Q: What does r2SCAN + harmonic transition-state theory give for interstitial O (Oᵢ) diffusion in IrSi (space group Pnma) (along [100], the slowest diffusion direction) (remark: not checked against measurements; one hop wasn't confirmed by a DFT saddle, so a barrier may be higher; most of the impurity would be trapped at vacancies, so a measured diffusivity would be lower)?
A: The log₁₀ D (D in m²/s) at 100 °C is -20.9, the log₁₀ D (D in m²/s) at 400 °C is -14.4, the log₁₀ D (D in m²/s) at 800 °C is -11.5, the activation energy for diffusion from the Arrhenius slope at 400 °C is 1.07 eV and the log10 of the diffusion pre-exponential factor D_0 (m²/s) at 400 °C is -6.5.

Task: estimate the r2SCAN result for sphalerite-type Al₀.₆₇Sc₀.₃₃N with Ga occupying 16.7% of the cation sublattice (zero pressure, one Al₂₄Sc₁₆Ga₈N₄₈ SQS).
Answer: cell length a 4.559 angstrom